Relaxed structures from a DFT study of the In vacancy at the P core of the perfect 60° dislocation in InP (F-43m)

They can include metastable forms and reference structures, such as a clean host or a free molecule. Learned potentials proposed many of the starting structures, and made any amorphous part.

The defect in the dipole's cell (In287P288, charge -1), relaxed in r2SCAN:
575
Lattice="19.6787 -20.5315 -0.9592 23.5939 20.5315 0.4259 0 0 16.707" pbc="T T T"
P 25.75 -0.471 -0.318
P 23.916 -3.85 -0.034
In 19.016 -2.968 -0.035
In 26.327 -2.99 -0.034
P 21.701 -7.263 0.139
In 24.106 -6.413 0.111
P 16.669 -3.861 0.06
P 31.567 -3.553 0.105
P 21.578 -17.554 0.181
In 24.065 -16.71 0.151
P 24.17 -14.128 0.213
In 26.614 -13.281 0.231
P 26.649 -10.682 0.207
In 21.782 -9.827 0.205
In 29.073 -9.787 0.238
P 29.081 -7.173 0.158
In 16.88 -6.401 0.213
In 31.508 -6.209 0.205
In 16.833 -16.676 0.252
P 16.962 -14.12 0.322
In 19.362 -13.243 0.253
P 19.378 -10.684 0.258
In 14.616 -9.83 0.383
P 14.524 -7.301 0.392
In 11.94 -2.951 0.438
In 34.2 -2.88 0.407
P 12.238 -10.697 0.519
In 9.736 -6.398 0.545
P 9.602 -3.866 0.529
P 42.194 -0.468 0.554
In 37.494 0.447 0.601
P 7.391 -7.321 0.73
P 35.019 -0.409 0.682
In 5.331 -2.928 0.849
P 38.021 2.968 0.752
In 33.46 4.064 0.927
In 35.861 7.319 0.875
P 6.339 -0.594 1.013
P 33.449 6.568 0.985
In 1.408 0.435 1.054
P 31.104 3.173 1.059
In 31.022 10.698 1.081
In 9.928 0.555 1.232
P 9.401 3.023 1.202
In 28.668 7.348 1.163
P 28.626 9.871 1.188
In 11.916 3.799 1.33
P 11.824 6.39 1.291
P 26.318 6.419 1.301
In 14.24 7.28 1.344
P 21.484 9.815 1.34
P 14.224 9.882 1.273
In 16.66 10.705 1.332
In 23.882 10.686 1.296
P 23.939 13.239 1.327
P 16.726 13.285 1.329
In 26.335 14.131 1.263
In 26.449 3.875 1.361
P 19.126 6.402 1.399
In 21.526 7.255 1.376
In 19.172 14.11 1.36
P 19.4 16.671 1.423
P 26.53 16.669 1.354
In 21.863 17.555 1.42
P 16.876 2.978 1.486
P 24.108 2.958 1.482
In 19.276 3.837 1.5
P 14.932 -0.497 1.618
P 29.318 -0.413 1.735
In 17.283 0.428 1.702
In 24.512 0.425 1.736
P 22.146 -0.462 1.758
In 22.64 -2.99 2.029
In 31.431 0.853 2.032
P 20.256 -3.849 2.069
P 27.665 -3.797 2.091
In 15.438 -2.99 2.121
In 30.108 -2.889 2.133
P 25.365 -7.251 2.211
In 20.473 -6.403 2.22
In 27.783 -6.375 2.229
P 17.971 -17.567 2.325
In 20.405 -16.676 2.27
P 20.544 -14.112 2.331
In 22.97 -13.261 2.3
P 22.997 -10.687 2.293
P 30.275 -10.694 2.344
In 25.417 -9.832 2.287
P 18.09 -7.268 2.299
P 32.723 -7.141 2.318
In 15.817 -13.225 2.42
In 18.188 -9.817 2.35
P 15.804 -10.686 2.458
In 13.314 -6.442 2.475
In 35.196 -6.374 2.456
P 13.133 -3.918 2.468
P 35.388 -3.796 2.501
In 11.018 -9.818 2.582
P 10.937 -7.294 2.605
In 37.91 -2.978 2.555
In 41.062 0.433 2.644
P 38.596 -0.477 2.676
In 6.272 -6.423 2.838
In 8.735 -3.075 2.785
In 34.067 0.684 2.81
P 6.352 -3.896 2.943
In 36.968 3.931 2.854
P 37.023 6.458 2.942
In 5.111 0.361 3.027
P 34.575 3.165 2.991
P 2.555 -0.454 3.131
In 32.268 7.381 3.086
P 5.558 2.933 3.205
In 29.925 4.043 3.159
P 29.879 6.551 3.236
P 32.217 9.892 3.152
In 8.053 3.763 3.283
P 8.132 6.365 3.293
In 27.448 10.723 3.288
In 13.003 10.766 3.35
P 27.473 13.257 3.346
P 9.613 -0.686 3.399
In 10.576 7.219 3.374
In 25.118 7.28 3.392
P 17.864 9.825 3.426
P 25.069 9.828 3.377
In 20.283 10.675 3.429
P 20.359 13.24 3.444
In 22.778 14.117 3.423
P 13.159 2.871 3.452
P 27.651 3.011 3.455
In 15.573 3.797 3.546
P 15.465 6.389 3.452
P 22.74 6.397 3.467
In 17.884 7.247 3.478
P 23.014 16.671 3.494
In 25.445 17.588 3.451
In 13.591 0.281 3.618
P 20.521 2.97 3.607
In 22.898 3.842 3.56
P 18.538 -0.448 3.835
In 20.911 0.425 3.822
In 28.069 0.5 3.784
P 25.749 -0.468 3.86
P 23.914 -3.849 4.142
In 19.016 -2.975 4.136
In 26.325 -2.987 4.143
P 16.663 -3.866 4.228
In 24.036 -16.707 4.334
P 21.699 -7.265 4.315
P 29.079 -7.178 4.335
In 24.104 -6.413 4.287
P 31.566 -3.557 4.281
P 21.562 -17.548 4.357
In 16.842 -16.677 4.424
P 24.163 -14.126 4.39
In 26.606 -13.282 4.419
In 19.366 -13.248 4.427
P 19.379 -10.687 4.434
P 26.645 -10.685 4.385
In 21.783 -9.831 4.381
In 29.071 -9.793 4.42
In 16.878 -6.406 4.383
In 31.506 -6.214 4.383
P 16.965 -14.121 4.496
In 14.611 -9.826 4.549
P 12.222 -10.67 4.647
P 14.514 -7.294 4.551
In 12.054 -3.13 4.644
In 34.198 -2.882 4.581
P 11.47 -0.669 4.594
P 42.186 -0.468 4.723
In 9.798 -6.57 4.766
In 37.503 0.446 4.772
P 7.397 -7.334 4.903
P 9.742 -4.077 4.87
P 35.026 -0.412 4.855
P 38.029 2.967 4.925
In 35.857 7.34 5.029
In 5.36 -2.947 5.064
In 33.462 4.065 5.099
In 1.391 0.446 5.21
P 31.106 3.172 5.231
P 33.451 6.57 5.154
P 6.07 -0.459 5.257
In 28.666 7.345 5.338
In 31.013 10.686 5.256
In 8.573 0.43 5.421
P 9.242 2.925 5.418
P 28.618 9.867 5.364
In 26.338 14.147 5.447
In 11.816 3.628 5.515
In 26.448 3.875 5.538
P 11.782 6.275 5.469
P 26.316 6.418 5.477
In 14.194 7.223 5.522
P 14.207 9.841 5.45
P 21.484 9.815 5.516
In 16.642 10.683 5.508
In 23.883 10.692 5.472
P 23.942 13.247 5.505
P 16.719 13.268 5.504
In 19.166 14.102 5.534
P 26.539 16.692 5.537
P 19.12 6.396 5.576
In 21.522 7.254 5.552
P 19.399 16.665 5.596
In 21.865 17.552 5.585
P 16.864 2.966 5.667
P 24.108 2.957 5.66
In 19.267 3.831 5.676
P 14.917 -0.527 5.803
P 22.148 -0.463 5.948
P 29.319 -0.413 5.91
In 17.264 0.417 5.889
In 24.513 0.424 5.918
P 20.252 -3.85 6.246
In 22.638 -2.994 6.205
In 31.435 0.851 6.201
P 27.664 -3.797 6.266
In 15.478 -3.002 6.322
In 30.107 -2.889 6.309
P 25.363 -7.251 6.387
In 20.468 -6.405 6.396
In 27.781 -6.375 6.404
P 17.971 -17.567 6.505
In 20.404 -16.676 6.459
P 20.542 -14.112 6.512
In 22.969 -13.265 6.486
P 22.995 -10.689 6.472
P 30.273 -10.717 6.518
In 18.184 -9.817 6.525
In 25.414 -9.831 6.466
P 18.083 -7.267 6.476
P 32.72 -7.153 6.492
In 15.816 -13.225 6.592
P 15.798 -10.684 6.627
In 35.192 -6.381 6.629
In 13.35 -6.49 6.682
P 13.203 -3.974 6.718
P 35.384 -3.801 6.675
In 37.904 -2.98 6.725
In 11.043 -9.903 6.772
P 10.995 -7.396 6.824
In 41.061 0.434 6.82
P 38.595 -0.479 6.852
In 6.275 -6.453 7.011
In 8.753 -3.154 7.028
In 34.072 0.684 6.98
In 36.968 3.938 7.019
P 6.359 -3.922 7.14
P 37.017 6.467 7.1
P 34.577 3.165 7.163
P 2.455 -0.442 7.331
In 4.927 0.446 7.332
In 29.924 4.032 7.332
In 32.265 7.363 7.258
P 32.219 9.871 7.32
P 5.505 2.974 7.417
P 29.876 6.539 7.409
In 8.012 3.781 7.516
P 8.115 6.373 7.489
In 10.573 7.189 7.549
In 27.442 10.715 7.465
In 12.998 10.751 7.525
P 27.47 13.25 7.523
P 9.449 -0.718 7.572
P 13.131 2.845 7.635
P 27.65 3.005 7.63
P 15.448 6.374 7.628
P 22.735 6.392 7.642
In 25.113 7.275 7.568
P 17.855 9.814 7.602
P 25.063 9.823 7.554
In 20.275 10.668 7.604
P 20.35 13.234 7.619
In 22.767 14.112 7.598
In 25.423 17.58 7.632
In 15.545 3.784 7.721
In 22.892 3.837 7.735
In 17.869 7.235 7.653
P 22.996 16.668 7.67
In 13.511 0.26 7.77
P 20.514 2.965 7.783
P 18.514 -0.452 8.025
P 25.751 -0.472 8.038
In 20.892 0.422 8.004
In 28.071 0.495 7.961
P 23.913 -3.852 8.319
In 19.027 -2.974 8.324
In 26.325 -2.991 8.319
P 16.68 -3.867 8.435
P 21.695 -7.266 8.492
P 29.08 -7.178 8.507
In 24.102 -6.416 8.464
P 31.567 -3.557 8.455
P 21.555 -17.544 8.554
In 16.835 -16.675 8.601
In 24.033 -16.691 8.576
P 24.16 -14.115 8.585
In 26.605 -13.272 8.62
In 19.361 -13.245 8.607
P 19.372 -10.684 8.612
P 26.644 -10.676 8.564
In 21.779 -9.832 8.559
In 29.073 -9.794 8.591
In 16.887 -6.408 8.573
In 31.507 -6.213 8.556
P 16.958 -14.119 8.672
In 14.621 -9.847 8.739
P 11.34 -0.64 8.719
P 12.241 -10.716 8.843
P 14.535 -7.32 8.761
In 12.033 -3.09 8.824
In 34.2 -2.88 8.756
In 9.813 -6.65 8.945
P 42.158 -0.469 8.914
In 37.5 0.451 8.945
P 35.024 -0.409 9.029
P 7.4 -7.373 9.068
P 9.78 -4.165 9.063
P 38.02 2.975 9.098
In 35.866 7.302 9.213
In 5.333 -2.98 9.255
In 33.461 4.056 9.274
P 33.45 6.56 9.33
P 5.999 -0.49 9.435
In 1.348 0.457 9.435
P 31.105 3.164 9.406
In 31.014 10.65 9.425
In 28.662 7.328 9.512
P 28.614 9.848 9.536
P 9.218 2.868 9.614
P 14.201 9.831 9.626
In 23.873 10.682 9.648
In 26.325 14.129 9.623
In 8.496 0.366 9.688
In 11.786 3.597 9.706
In 26.446 3.866 9.712
P 11.771 6.256 9.65
P 19.112 6.387 9.748
P 26.31 6.408 9.651
In 14.182 7.21 9.703
In 21.514 7.245 9.726
P 21.476 9.807 9.691
In 16.636 10.675 9.685
P 23.929 13.237 9.679
P 16.711 13.262 9.679
In 19.156 14.097 9.709
P 26.515 16.676 9.711
P 16.847 2.96 9.838
P 24.105 2.951 9.834
In 19.253 3.82 9.85
P 19.381 16.661 9.769
In 21.838 17.55 9.758
P 14.829 -0.523 9.999
P 22.145 -0.467 10.121
P 29.319 -0.417 10.087
In 17.197 0.406 10.066
In 24.511 0.42 10.092
P 20.257 -3.851 10.432
P 27.665 -3.799 10.441
In 22.641 -2.996 10.386
In 31.435 0.845 10.378
In 15.456 -2.987 10.506
In 30.109 -2.892 10.484
In 20.39 -16.67 10.647
In 25.415 -9.829 10.646
P 25.363 -7.25 10.564
In 20.471 -6.405 10.577
In 27.783 -6.377 10.578
P 17.959 -17.565 10.684
P 20.538 -14.107 10.692
In 22.966 -13.257 10.677
P 22.993 -10.683 10.652
P 30.277 -10.7 10.69
In 18.184 -9.816 10.708
P 18.087 -7.266 10.666
P 32.722 -7.143 10.667
In 15.814 -13.23 10.776
P 15.8 -10.691 10.821
In 35.194 -6.375 10.805
In 13.337 -6.475 10.862
P 13.183 -3.957 10.895
P 35.385 -3.796 10.853
In 37.904 -2.977 10.906
In 11.049 -9.936 10.955
P 11.004 -7.436 11.014
P 38.582 -0.474 11.032
In 41.044 0.436 11.011
In 6.26 -6.512 11.17
In 8.754 -3.298 11.198
In 34.071 0.683 11.159
In 36.966 3.932 11.205
P 6.335 -3.998 11.302
P 34.573 3.165 11.344
P 37.017 6.46 11.297
In 32.264 7.351 11.436
P 2.457 -0.451 11.526
In 4.933 0.453 11.515
In 29.924 4.025 11.509
P 32.218 9.858 11.499
P 5.563 2.96 11.614
P 29.873 6.531 11.586
In 27.432 10.686 11.637
P 8.128 6.365 11.665
In 10.574 7.207 11.724
In 25.108 7.26 11.743
P 25.051 9.806 11.728
In 13.002 10.763 11.697
P 27.45 13.215 11.693
P 13.118 2.87 11.833
P 27.648 3.001 11.806
In 8.135 3.753 11.793
P 15.452 6.374 11.804
P 22.729 6.383 11.816
In 17.87 7.233 11.827
P 17.854 9.812 11.777
In 20.272 10.664 11.779
P 20.341 13.23 11.793
In 22.756 14.106 11.772
P 22.966 16.663 11.839
In 25.385 17.578 11.793
P 9.242 -0.849 11.907
In 15.534 3.778 11.894
In 22.889 3.83 11.909
In 13.38 0.277 11.969
P 20.511 2.962 11.954
In 28.071 0.493 12.137
P 18.505 -0.453 12.181
P 25.752 -0.474 12.213
In 20.884 0.418 12.171
P 23.917 -3.851 12.497
In 19.014 -2.973 12.5
In 26.328 -2.992 12.496
In 24.106 -6.414 12.642
P 16.664 -3.856 12.616
P 31.567 -3.554 12.633
P 21.553 -17.545 12.728
In 24.036 -16.711 12.739
P 26.647 -10.68 12.742
In 21.78 -9.827 12.738
P 21.7 -7.263 12.671
P 29.081 -7.173 12.684
In 31.508 -6.21 12.732
In 16.832 -16.678 12.785
P 24.169 -14.126 12.759
In 26.619 -13.279 12.789
In 19.359 -13.244 12.787
P 19.376 -10.685 12.791
In 29.073 -9.788 12.764
In 16.876 -6.397 12.753
P 16.959 -14.122 12.854
In 14.611 -9.834 12.921
P 14.522 -7.304 12.944
In 34.2 -2.88 12.936
P 11.188 -0.651 12.942
In 11.99 -3.075 12.997
P 12.231 -10.699 13.052
In 9.803 -6.704 13.127
P 42.162 -0.466 13.095
In 37.494 0.448 13.131
P 7.383 -7.391 13.246
P 35.018 -0.408 13.211
P 9.788 -4.236 13.25
P 38.019 2.969 13.282
In 5.184 -3.146 13.395
In 35.861 7.316 13.405
P 5.964 -0.711 13.545
In 33.46 4.061 13.456
P 33.448 6.565 13.514
In 1.355 0.453 13.626
P 31.103 3.17 13.588
In 31.004 10.636 13.604
P 9.391 2.707 13.745
In 28.659 7.32 13.689
P 28.605 9.838 13.714
P 11.823 6.346 13.821
P 26.306 6.403 13.828
P 14.222 9.874 13.801
In 23.862 10.659 13.824
In 26.288 14.067 13.794
P 8.153 -0.562 13.869
In 11.74 3.713 13.868
In 26.444 3.863 13.89
P 19.114 6.387 13.924
In 21.514 7.239 13.902
In 14.22 7.265 13.876
P 21.466 9.797 13.867
In 16.655 10.7 13.861
P 23.895 13.207 13.854
P 16.723 13.281 13.857
In 19.168 14.108 13.888
P 26.389 16.602 13.875
In 21.853 17.553 13.948
P 16.857 2.967 14.008
P 24.102 2.95 14.01
In 19.26 3.821 14.023
P 19.392 16.67 13.951
P 14.823 -0.493 14.163
In 17.197 0.408 14.217
P 22.145 -0.467 14.288
P 29.318 -0.415 14.265
In 24.51 0.419 14.265
P 20.255 -3.849 14.604
P 27.667 -3.798 14.62
In 22.64 -2.995 14.56
In 31.431 0.851 14.561
P 25.366 -7.248 14.742
In 15.428 -2.962 14.678
In 30.11 -2.89 14.663
In 20.394 -16.671 14.822
In 22.968 -13.256 14.839
P 22.997 -10.683 14.827
In 25.417 -9.827 14.82
P 18.089 -7.267 14.835
P 32.724 -7.135 14.846
In 20.472 -6.402 14.753
In 27.785 -6.376 14.757
P 17.963 -17.567 14.863
P 20.541 -14.108 14.867
P 30.278 -10.684 14.869
In 18.185 -9.815 14.883
In 15.814 -13.227 14.953
P 15.802 -10.688 14.993
In 13.318 -6.441 15.035
In 35.198 -6.37 14.984
P 35.388 -3.793 15.032
P 13.156 -3.926 15.078
In 37.909 -2.978 15.087
In 8.565 -2.934 15.051
In 11.036 -9.887 15.164
P 10.978 -7.38 15.239
P 38.586 -0.475 15.212
In 41.049 0.434 15.193
In 6.254 -6.499 15.347
In 34.067 0.684 15.341
In 36.965 3.932 15.385
P 6.294 -3.997 15.458
P 34.572 3.165 15.523
P 37.018 6.459 15.478
In 32.264 7.367 15.62
P 2.542 -0.462 15.665
In 5.101 0.36 15.745
P 5.596 2.921 15.746
In 8.152 3.716 15.69
In 29.923 4.035 15.69
P 32.214 9.876 15.686
P 8.143 6.343 15.835
P 29.874 6.542 15.767
In 27.432 10.688 15.817
In 10.575 7.229 15.876
In 25.11 7.262 15.922
P 25.053 9.806 15.907
In 13.006 10.774 15.873
P 27.448 13.215 15.867
P 13.179 2.944 15.979
P 27.649 3.006 15.985
P 15.48 6.414 15.98
P 22.731 6.386 15.995
In 17.895 7.258 16.006
P 17.868 9.833 15.955
In 20.285 10.677 15.959
P 20.353 13.241 15.974
In 22.769 14.112 15.958
P 22.989 16.667 16.029
In 25.414 17.583 16.003
P 20.513 2.966 16.133
In 15.587 3.826 16.071
In 22.892 3.833 16.088
In 13.555 0.38 16.219
P 11.273 -0.674 16.28
P 18.517 -0.449 16.34
In 20.893 0.422 16.34
In 28.07 0.497 16.315
